First-principles data

Within r2SCAN+rVV10, copper dichloride (Pnnm, no. 58) is found to have a calculated energy gap of 1.10 eV.